rhombohedral Si2CGe (space group R3m, no. 160), N_C center (site 2 of 2), site fraction 1/8
functional: GGA-PBE
electronic DOS in a window of about ±0.4 eV centered on the Fermi energy: 0.220 states/eV per atom

trigonal Co2NiSi6 (space group P-3m1, no. 164)
functional: GGA-PBEsol
volume: 12.6 Å³/atom

trigonal Li3YBi2 (space group P-3m1, no. 164)
functional: GGA-PBE
E_form: -0.70 eV per atom

cubic HfSc3N4 (space group Pm-3m, no. 221)
functional: LDA
electronic DOS in a window of about ±0.4 eV centered on the Fermi energy: 0.153 states/eV per atom

triclinic PbP6 (space group P-1, no. 2)
functional: GGA-PBEsol
calculated bandgap: 0.00 eV

hexagonal InGa2N3 (space group P63mc, no. 186), Vac_N (q = 0) center (next to 3 Ga and 1 In), 36-atom simulation cell
functional: GGA-PBE
average outward breathing displacement of the defect's nearest neighbours: -0.029 Å
maximum change in position of a host atom: 0.288 Å

monoclinic MoReS4 (space group Pm, no. 6), two-dimensional crystal, 1L
functional: r2SCAN+rVV10
electron work function: 4.64 eV

B2PAs (space group P-4m2), neutral B vacancy, 32-atom cell
functional: LDA
remark: doubtful: the moment doesn't fit the electron count, so bands are partly filled on this k-mesh
cell spin magnetic moment: 1.482 μ_B
maximum local spin moment: 0.282 μ_B

monoclinic Ge15P (space group C2/m, no. 12), far configuration
functional: GGA-PBEsol
electronic DOS in a window of about ±0.4 eV centered on the Fermi energy: 0.246 states/eV per atom

hexagonal ordered GaSe0.5S0.5 (space group P-6m2, no. 187), Cd_Ga center (next to 1 Ga and 3 S), site fraction 1/16
functional: PBE+D3(BJ)
remark: doubtful
cell spin magnetic moment: 0.190 μ_B
maximum local spin moment: 0.016 μ_B

tetragonal TiNbN2(001) surface (space group I41/amd, no. 141), film 8.6 angstroms in thickness
functional: GGA-PBEsol
surface energy γ: 1.49 J/m2

monoclinic LiBiCl4 (space group C2/m, no. 12), two-dimensional crystal, 3 layers thick
functional: HSE06@PBE
ionisation energy: 8.10 eV